According to ωB97M-V/C-PCM//B3LYP-D4, HF attack on a GeH₂(OH)-SiH₃ cluster representing SiGe with Ge–Si bond rupture in aqueous medium (explicit solvation by 3 extra waters, 1 molar etchant, direct channel, not via an adduct) (remark: this method missed its lab check) has a G_rel of the reactant complex (RC) at 25 °C, with the infinitely separated reactants set to zero of 18.2 kJ/mol, a G(TS) − G(separated reactants) for Ge–F bond making, Ge–Si bond breaking and 4 H transfers at 25 °C of 159.6 kJ/mol and a free energy of the product complex with respect to the isolated reactants at 25 °C of -12.3 kJ/mol.

At the LC-ωPBE-D3(BJ)/SMD//B3LYP-D4 level, the Si–H bond-breaking reaction of the model silicon cluster SiH(SiH₃)₂-H with OH⁻ in water (4 extra explicit H2O, [etchant] = 1 M, associative pathway) (remark: this method missed its lab check) shows a G_rel of the reactant complex (RC) at 25 °C, with the infinitely separated reactants set to zero of 29.6 kJ/mol, a relative Gibbs energy of TS1 (Si-O formation, 25 °C, separated reactants taken as zero) of 51.3 kJ/mol, a G_rel of the 1st intermediate (adduct, T = 25 °C, referenced to separated reactants) of 44.4 kJ/mol, a G(TS2) − G(separated reactants) for the Si–H bond-breaking step at 25 °C of 75.2 kJ/mol, a Gibbs free energy change at 25 °C from the separated reactants to the second intermediate, with the bond broken and a new group bonded to the central atom of 66.2 kJ/mol and a free energy of the product complex with respect to the isolated reactants at 25 °C of -50.9 kJ/mol.

According to ωB97M-V/C-PCM//B3LYP-D4, Si–Si bond oxidation by H₂O₂ in water at a Si(OH)F-Si edge site of the H-capped Si10 cage cluster modeling Si(100) (explicit solvation by 3 extra waters, 1 molar etchant, oxidation in more than one elementary step) (remark: this method missed its lab check) has a G_rel of the reactant complex (RC) at 25 °C, with the infinitely separated reactants set to zero of 28.8 kJ/mol, a ΔG(separated reactants → intermediate adduct) at 25 °C of 53.0 kJ/mol, a ΔG(TS2) vs. separated reactants (Si–O formation, Si–Si and O–O scission, H transfer, 25 °C) of 76.9 kJ/mol and a free energy of the product complex with respect to the isolated reactants at 25 °C of -507.1 kJ/mol.

At the PBE0-D3(BJ)/SMD//B3LYP-D4 level, the aqueous cleavage of the Si-Si bond of Si(SiH3)F2-SiH3 (a cluster model of silicon) by HF2⁻ with NH4⁺ (3 further explicit waters, etchant at 1 mol/L, its parts already together, associative path) (remark: this method missed its lab check) shows a G_rel of the reactant complex (RC) at 25 °C, with the infinitely separated reactants set to zero of 27.3 kJ/mol, a relative Gibbs energy of TS1 (Si-F formation, 25 °C, separated reactants taken as zero) of 27.2 kJ/mol, a G_rel of the 1st intermediate (adduct, T = 25 °C, referenced to separated reactants) of 4.3 kJ/mol, a Gibbs free energy change at 25 °C from the separated reactants to the second intermediate, with the bond broken and a new group bonded to the central atom of 64.5 kJ/mol, a free energy of the third intermediate, with the bond cleaved and a new group attached to the centre, with respect to the isolated reactants at 25 °C of 43.2 kJ/mol and a free energy of the product complex with respect to the isolated reactants at 25 °C of -104.8 kJ/mol.